{"compound": "methyl-terminated OSG (SiCOH) with Me/Si ≈ 0.33 (Si30C10O55H30 cell)", "system": "one HCl molecule, at one cell's bottleneck, centred 1.07 Å from the nearest atom of the undisturbed glass, closest contact H to O 1.76 Å, at the transition state", "method": "r2SCAN+rVV10", "remark": "the glass is a bond-switching model; one of the path's saddles is unconfirmed, so the barrier may be too low; the top is approximate, as no saddle converged", "harmonic wavenumber ν̃ of the highest-frequency guest mode in a rigid glass matrix [cm-1]": 2580, "guest harm. vib. freq. (2nd highest, glass fixed) [cm-1]": 600, "3rd highest harmonic vibrational wavenumber of the guest in the rigid glass [cm-1]": 440, "ω_harm of the guest (4th highest mode, fixed host) [cm-1]": 170, "ω_harm of the guest (5th highest mode, fixed host) [cm-1]": 70}
{"compound": "amorphous phase of TiSi2O6", "system": "one triplet O2 molecule, at one cell's bottleneck, in a ring of 3 Ti, 3 Si and 6 O atoms, centred 2.09 Å from the nearest atom of the undisturbed glass, closest contact O to O 2.54 Å, at the transition state", "method": "r2SCAN+rVV10", "remark": "a learned potential made the glass; the search can miss sites where the gas takes an electron or reacts", "harmonic wavenumber ν̃ of the highest-frequency guest mode in a rigid glass matrix [cm-1]": 1610, "guest harm. vib. freq. (2nd highest, glass fixed) [cm-1]": 280, "3rd highest harmonic vibrational wavenumber of the guest in the rigid glass [cm-1]": 240, "ω_harm of the guest (4th highest mode, fixed host) [cm-1]": 200, "ω_harm of the guest (5th highest mode, fixed host) [cm-1]": 180}